| formula | case | theory | remark | shortest bond from adsorbate F to surface Zr [Å] | d_min(H···O) for F-H···O hydrogen bonds donated by the adsorbate [Å] | largest adsorption-induced change in F-H bond length [Å] |
|---|---|---|---|---|---|---|
| adsorbed HF on a bare monoclinic ZrO₂ (1̄11) surface | molecularly adsorbed at 0.75 per nm² | r2SCAN+rVV10 | at best metastable, as a reacted form is lower in r2SCAN+rVV10 | 2.45 | 1.52 | 0.069 |